Computed values

PET-OMat-S (machine-learned potential) run on BiSnCuSe3 in #11, neutral missing Sn atom, 24-atom supercell, referenced to the pure elements finished: defect formation energy = 0.83 eV
r²SCAN run on SnGa2ZnSr in #44, neutral interstitial Sn, 25-atom supercell, referenced to the pure elements finished: defect formation energy = 3.33 eV
rVV10 run on ordered MnClBr0.5I0.5 in #8, substitutional In impurity at the Mn site (next to 3 Br and 3 Cl), on 1 of 8 sublattice sites finished: substitution energy E_sub = 0.47 eV
PET-OMat-S (machine-learned potential) run on Al3GaIn3N7 in #160, neutral missing In atom (site 3 of 3), 42-atom supercell, referenced to the pure elements finished: defect formation energy = 5.50 eV
PBEsol run on Ni8Co4Fe(110) slab in #12, slab thickness = 9.5 Å finished: DOS near E_F (about ±0.2 eV) = 1.239 states/eV per atom, spin polarisation in the vicinity of the Fermi level = -75.12 %, maximum atom-resolved spin moment = 2.772 μB
BEEF-vdW run on VPd3 in Pm-3m, (111) surface, 4.4 Å film finished: net magnetization = 0.48 μB per atom
r²SCAN+rVV10 run on Pd4Fe in #87 finished: DOS near E_F (about ±0.4 eV) = 0.837 states/eV per atom, spin polarisation in the vicinity of the Fermi level = -50.06 %, maximum atom-resolved spin moment = 3.567 μB
r²SCAN run on ordered Mn2CoSi0.25Ge0.75 in #215 finished: DOS near E_F (about ±0.4 eV) = 0.620 states/eV per atom, spin polarisation in the vicinity of the Fermi level = -39.51 %, maximum atom-resolved spin moment = 3.755 μB
HSE06 run on ScBaNaSi2O7 in #11 finished: theoretical widest DOS gap near the Fermi level E_F = 6.369 eV, theoretical ε(lowest unoccupied) − ε(highest occupied) = 6.369 eV
HSE06 run on ordered ScGa2.5Al0.5 in #55, neutral missing Sc atom, periodic cell with 32 atoms finished: DOS near E_F (about ±0.4 eV) = 0.303 states/eV per atom
r²SCAN run on MnBaN3 in #63 finished: formation energy from the elements = -0.62 eV per atom
r²SCAN run on Pt3Co(110) slab in #47, slab thickness = 4.4 Å (remark: doubtful) finished: DOS near E_F (about ±0.2 eV) = 1.139 states/eV per atom, spin polarisation in the vicinity of the Fermi level = -28.21 %
LDA run on CoHfAs(100) slab in #62, slab thickness = 9.6 Å finished: work function φ = 4.75 eV
LDA run on MgZn2Se2Te in Imm2, (100) surface, 4.1 Å film (remark: doubtful: it includes the strain energy of another functional's geometry) finished: surface energy = 0.43 J m-2
PBEsol run on InTi2Hf3(010) slab in #65, slab thickness = 6.6 Å finished: DOS near E_F (about ±0.2 eV) = 2.040 states/eV per atom
HSE06 run on Al6Ni3NbTa2 in #8, neutral antisite Nb on the Al sublattice (site 1 of 6), periodic cell with 36 atoms finished: DOS near E_F (about ±0.4 eV) = 0.441 states/eV per atom